First-principles data

Calculations on Cu2SnTe3 [Imm2] (under 1 GPa pressure) with r²SCAN yield a d_max from Cu to its first coordination shell of 2.569 Å and a dilatation ΔV/V of -1.847 %.

With r²SCAN, we obtain for CuSn2Sb3 [Cm] (-0.5% biaxial strain in the (001) plane) a d_max from Cu to its first coordination shell of 2.566 Å and a relative change in the (001) interplanar spacing of 0.311 %.

Calculations on AgAuCu4 [C2/m] ([010] axis strained uniaxially by -0.5%) with r²SCAN yield a d_max from Cu to its first coordination shell of 2.868 Å and an average Poisson strain of 0.226 %.

With r²SCAN, we obtain for Ca3RhCu [P21/m] ((100)-plane biaxial strain: -0.8%) a d_max from Cu to its first coordination shell of 2.334 Å and a relative change in the (100) interplanar spacing of 0.875 %.

With GGA-PBEsol, we obtain for Ni2AgCu5 [C2/m] (-1% biaxial strain in the (010) plane) a d_max from Cu to its first coordination shell of 2.637 Å and a relative change in the (010) interplanar spacing of 1.002 %.

Calculations on CuV3O8 [C2/m] (-0.5% biaxial strain in the (010) plane) with r²SCAN yield a d_max from Cu to its first coordination shell of 1.877 Å and a relative change in the (010) interplanar spacing of 0.531 %.

With r²SCAN, we obtain for Zr2MnCu [Immm] a d_max from Cu to its first coordination shell of 3.223 Å.

Calculations on Ba2CuO3 [Immm] ([010] axis strained uniaxially by +1.2%) with r²SCAN yield a d_max from Cu to its first coordination shell of 2.083 Å and an average Poisson strain of -0.327 %.

Calculations on Ca2Co2CuO5 [Amm2] ((001)-plane biaxial strain: -1%) with r²SCAN yield a d_max from Cu to its first coordination shell of 1.950 Å and a relative change in the (001) interplanar spacing of 0.732 %.

With r2SCAN+D3(BJ), we obtain for CuInI4 [C2/m] (under 8 GPa pressure) a d_max from Cu to its first coordination shell of 2.761 Å and a dilatation ΔV/V of -18.65 %.

With HSE06, we obtain for RbKCu4Cl4I2 [Pm] (+4.5% biaxial strain in the (100) plane) a d_max from Cu to its first coordination shell of 2.887 Å and a relative change in the (100) interplanar spacing of -5.689 %.

With r²SCAN, we obtain for CuHg2AlSe4 [Cm] ([001] axis strained uniaxially by -1%) a d_max from Cu to its first coordination shell of 2.570 Å and an average Poisson strain of 0.296 %.